{"formula": "NdPt2", "sg": "Fd-3m", "xc": "r2SCAN", "real relative permittivity (n² − k²) at 633 nm": 2.4, "imaginary part of the dielectric constant at a wavelength of 633 nm": 33}
{"formula": "ordered Ba0.125Sr0.25Ca0.625", "sg": "Pbam", "xc": "r2SCAN", "ΔH_f [eV per atom]": 0.01}